Calculated properties

formula  symmetry  system  theory  result  lab value
trigonal PbRe₂O₈  P3̄  -  r2SCAN  electronic permittivity 3.27; lowest optical vibration at Γ 22 cm⁻¹; highest vibration at Γ, with the longitudinal shift 1010 cm⁻¹  -
orthorhombic YMgAlB₆  Pmma  -  r2SCAN  volume 9.9 Å³ per atom  -
monoclinic LaB₃O₆  C2/c  temperature: 300  Boltzmann equation in PET-MAD, on a structure that the potential relaxed and DFT didn't  mean lattice thermal conductivity at 300 K by the Boltzmann equation in a learned potential 4.39 W/(m K); lattice thermal conductivity in its best direction at 300 K by the Boltzmann equation in a learned potential 8.26 W/(m K); lattice thermal conductivity in its worst direction at 300 K by the Boltzmann equation in a learned potential 2.22 W/(m K); ratio of the best direction's lattice thermal conductivity to the worst's at 300 K by the Boltzmann equation in a learned potential 3.73; mean lattice thermal conductivity with one isotope of each element at 300 K by the Boltzmann equation in a learned potential 4.48 W/(m K); mean width of the phonons, as a share of their frequency, at 300 K by the Boltzmann equation in a learned potential 2.15 %  -
tetragonal Pd₂CuGa  I4/mmm  -  r²SCAN, harmonic  lowest optical phonon at Γ (negative if imaginary) by r2SCAN 114 cm⁻¹; highest phonon at Γ without the LO shift by r2SCAN 217 cm⁻¹; lowest phonon among the waves that double the cell (negative if imaginary) by r2SCAN -29 cm⁻¹; most imaginary phonon (negative, or 0 if there is none) by r2SCAN -29 cm⁻¹; top of the phonon spectrum by r2SCAN 237 cm⁻¹  -
monoclinic K₂CoPt₂S₄  C2/m  (010) face  r2SCAN  surface energy 0.11 J/m²  -
trigonal In₅SnTe₆  P3̄m1  start: r²SCAN  G₀W₀@r²SCAN  lifetime of electrons at 2 eV by G0W0 14.6 fs; inelastic mean free path of electrons at 2 eV by G0W0 8.5 nm; lifetime of holes at 2 eV by G0W0 8.7 fs; inelastic mean free path of holes at 2 eV by G0W0 5.5 nm; inelastic mean free path of electrons at 5 eV by G0W0 2.0 nm  -
CaFe2O4-type SrY₂O₄  -  -  r2SCAN  density 5.35 g/cm³; energy above competing phases -11 meV/atom; cohesive energy 6.68 eV/atom  density = 5.28 g/cm³ (polycrystal, 298 K, 98.8% dense, geometric measurement)
hexagonal InAlO₃  P6₃/mmc  -  Meep, on r²SCAN with the gap of HSE06  wire-grid extinction ratio at 193 nm 8.9 dB; wire-grid transmittance at 193 nm 58 %  -
Ni2(SeO3)ClF  P212121  -  r2SCAN  volume 13.3 Å³ per atom  -
LaBi2Te4I  P3m1  -  r²SCAN with spin-orbit coupling  spin splitting at the valence edge in r2SCAN 130 meV; linear coefficient of the valence edge's spin splitting in r2SCAN 1.76 eV Å; share of Rashba's pattern in the valence edge's spins in r2SCAN 100 %; share of the valence edge's spins on one axis in r2SCAN 50 %; overall share of the valence edge's spins on one axis in r2SCAN 50 %  -
orthorhombic InCl  Cmcm  -  r²SCAN with the gap of HSE06, with independent particles  film's extinction coefficient k at 193 nm 1.77; film's refractive index n at 193 nm 1.48  -
tetragonal Sr₂La₂CdZnTl₂  P4̄m2  -  r2SCAN  bulk modulus 41 GPa  -